DFT results

MgLiP in Pnma was studied in LDA, where its computed E_g (direct) equals 0.995 eV. Within PBEsol, a two-dimensional structure of MoReS₄ is found to have a lattice parameter a of 3.082 Å, a cell length b of 5.460 Å, an average distance from each atom to its closest neighbor of 2.377 Å and a distance between the outermost atomic planes of 3.291 Å. Within PBE, NaFeNb2O6 in P4/mmm (at 10 GPa) is found to have a computed energy gap of 0.0 eV. Within SevenNet-0 (machine-learned potential), BaTiTe2H2 in Pmm2 (remark: without LO-TO splitting) is found to have a highest-frequency Γ mode without LO–TO splitting of 1822 1/cm. Within PBE, B2 CoAl (remark: doubtful) is found to have a ⟨v_F⟩ of 2.776 10⁵ m/s. Within PBE, MgCdS₂ in R3m, No. 160 is found to have an average volume per atom of 24 Å3/atom. Within r²SCAN+D3(BJ), PaOBr₃ in C2/m, No. 12 (+2.4% [100]/[010] shear strain) (remark: doubtful) is found to have a hole conductivity effective mass (directional harmonic mean) of 2.131 m₀. Within r²SCAN, MoPt in P4/mmm, No. 123 is found to have a density of states N(E) averaged over approximately E_F ± 0.2 eV of 0.820 states/eV per atom and a ⟨v_F⟩ of 4.639 10⁵ m/s. Within WC, a two-dimensional structure of Bi₃SbSe₃Te₃ is found to have an electron affinity χ of 5.0 eV. Cu₃AsP₂Cl₂ in Fmm2, No. 42 was studied in rSCAN, where its density of states N(E) averaged over approximately E_F ± 0.2 eV equals 0.411 states/eV per atom. GeSn2SiO8 in Cmm2 was studied in MACE-MPA-0 (machine-learned potential), where its average volume per atom equals 11 Å3/atom. Within MS2, Er3AlN in Pm-3m is found to have a density of states N(E) averaged over approximately E_F ± 0.2 eV of 1.222 states/eV per atom, a spin polarisation in the vicinity of the Fermi level of -78.00 % and a maximum local spin moment of 2.766 μB. HfMn₅O₆ in P6̄, No. 174 was studied in PBEsol (remark: not the ground state), where its computed energy gap equals 0.0 eV. Within r²SCAN, V₆SbN₂ in P312, No. 149 (remark: doubtful: it includes the strain energy of another functional's geometry) is found to have a formation energy from the elements of -0.3 eV per atom. Within PBEsol, RuCo₂PtAl₄ in Cmmm, No. 65 (-0.5% equibiaxial strain in (001)) is found to have a density of states N(E) averaged over approximately E_F ± 0.2 eV of 0.349 states/eV per atom, an elastic strain energy of 0.557 meV per atom and a ⟨σ_∥⟩ (tension positive) of -1.561 GPa. Within r²SCAN, tetragonal BiOBr in P4/nmm, No. 129 is found to have a hole conductivity effective mass (directional harmonic mean) of 0.967 m₀.